First-principles data

When CsCl-type YTl in Pm-3m, No. 221 (cell and coordinates from the r²SCAN meta-GGA) is calculated with LAK + Boltzmann transport with a constant relaxation time (remark: the same calculation in r2SCAN missed its lab check on Hall coefficients for a constant mean free path), the weak-field ordinary Hall coefficient at 295 K is -8.76 ×10⁻¹⁰ m³/C. When Lu3Ni2Ge3 in Cmcm, No. 63 (relaxed using the r2SCAN functional, a the shortest axis and c the longest) is calculated with HSE06 + Boltzmann transport with a constant relaxation time (remark: the same calculation in r2SCAN missed its lab check on Hall coefficients for a constant mean free path; so anisotropic that a polycrystal's value can lie far from the mean), the ordinary RH at 295 K (H ∥ a, low-field limit, negative if electron-like) is -7.58 ×10⁻¹⁰ m³/C, the ordinary RH at 295 K (H ∥ b, low-field limit, negative if electron-like) is 7.56 ×10⁻¹⁰ m³/C, the initial slope dρ_H/dB of the ordinary Hall resistivity at 295 K for B ∥ c (negative if electron-like) is 11.8 ×10⁻¹⁰ m³/C and the direction-averaged initial slope dρ_H/dB of the ordinary Hall resistivity at 295 K (negative if electron-like) is 3.91 ×10⁻¹⁰ m³/C. We ran r²SCAN + Boltzmann transport with a constant mean free path on Li5In4 in P-3m1, No. 164 (cell and coordinates from the r²SCAN meta-GGA) (remark: this method missed its lab check) and found that its ordinary RH at 295 K (H ∥ a, low-field limit, negative if electron-like) is 5.54 ×10⁻¹⁰ m³/C, its initial slope dρ_H/dB of the ordinary Hall resistivity at 295 K for B ∥ c (negative if electron-like) is 11.7 ×10⁻¹⁰ m³/C and its direction-averaged initial slope dρ_H/dB of the ordinary Hall resistivity at 295 K (negative if electron-like) is 7.59 ×10⁻¹⁰ m³/C. We ran r²SCAN with spin–orbit coupling + Boltzmann transport with a constant relaxation time on Ba7Al13 in P-3m1, No. 164 (cell and coordinates from the r²SCAN meta-GGA) (remark: the same calculation in r2SCAN missed its lab check on Hall coefficients for a constant mean free path; a component's sign depends on the scattering that is assumed; so anisotropic that a polycrystal's value can lie far from the mean) and found that its ordinary RH at 295 K (H ∥ a, low-field limit, negative if electron-like) is 7.46 ×10⁻¹⁰ m³/C, its initial slope dρ_H/dB of the ordinary Hall resistivity at 295 K for B ∥ c (negative if electron-like) is -2.29 ×10⁻¹⁰ m³/C and its direction-averaged initial slope dρ_H/dB of the ordinary Hall resistivity at 295 K (negative if electron-like) is 4.21 ×10⁻¹⁰ m³/C.